DFT results

C₃₆H₂₉N₃O₈ [No. 1] by r2SCAN => non-SOC r2SCAN band gap 1.58 eV